Computed values

We ran TASK on a Si vacancy near the interface of SiO2 on Si0.75Ge0.25(001) strained to Si (4.8 Å into the Si0.75Ge0.25 from interface 2, at a site bonded to 1 Ge + 3 Si) (remark: one site in one model; a nearby site is lower; a lower state of another sort isn't counted; includes a wider rearrangement of the stack; the same calculation in HSE06 missed its lab check) and found that its Fermi level position above the Si0.75Ge0.25 VBM where the stable charge state changes between -1 and -2 is 0.79 eV.